Simulation summary

rev-vdW-DF2 predicts that germanium(II) fluoride (P212121) (+4.5% uniaxial strain along [001], other dimensions held) has a conduction-band effective mass of 1.17 m_e.

GFN1-xTB (tight binding) gives Co2 Ni1 Ru1 Si8 (Pmmm) (+1.2% shear strain between [010] and [100]) (remark: doubtful: it relaxed to a cell whose proportions differ from the given one's by over 8%) a strain energy per atom of 0.292 meV per atom and a shear stress of 0.521 GPa.

LDA predicts that Cu2 Ga1 O4 Sc1 (P-3m1) has a computed E_g of 1.07 eV.

LDA predicts that Ca1 F4 Sn1 (P4/nmm) has a computed E_g of 3.38 eV.

PBEsol predicts that GeSi3O8 (C2) (-2.4% biaxial strain in the (001) plane) has a mean atomic volume of 14.0 A^3/atom.

r²SCAN predicts that TiVO4 (Pnc2) has a first-shell V bond distance (max.) of 2.010 Å.

RPBE predicts that Al3 O4 (Imma) (remark: doubtful: it includes the strain energy of another functional's geometry) has a ΔH_f of -2.38 eV/atom.

optB86b-vdW gives Co4 Ge1 Pt1 (P-6m2) a mean density of states in a window of roughly ±0.2 eV centred on E_F of 1.264 states/eV per atom, a spin polarization near the Fermi level of -56.65 % and a largest local spin magnetic moment μ_spin of 1.633 μB.

PET-OMat-S (machine-learned potential) predicts that vanadium(V) sulfide (Pmmn) has a ΔH_f of -0.52 eV/atom.

PBE gives Ag1 Au2 Cu1 Sn2 (Immm) (-0.75% uniaxial strain along [001]) a mean atomic volume of 19.9 A^3/atom.

PBEsol gives N3 Nb2 Ta1 (Amm2) a mean density of states in a window of roughly ±0.4 eV centred on E_F of 0.201 states/eV per atom.

PET-OMat-S (machine-learned potential) predicts that Au3 Ba1 Ga4 (P4/mmm) has a bulk modulus B of 61 GPa.